With SevenNet-0 (machine-learned potential), we obtain for Hf1 O8 Si2 Ti1 (Pmmm) a mean atomic volume of 10.0 Å³/atom.